Calculated properties

C on Si's site near the interface of nitrided SiO2 on the polar faces of 4H-SiC, 0.9 Å into the amorphous SiO2 from interface 2, the C face, (000-1), of 4H-SiC against nitrided SiO2, at a site bonded to 1 C + 3 O by r2SCAN meta-GGA (remark: one site in one model; one charge is only metastable; includes a wider rearrangement of the stack; not converged with the cell's size; its depth differs with its charge; the same calculation in HSE06 missed its lab check) → +2/+1 trap level above the valence band edge of 4H-SiC -0.60 eV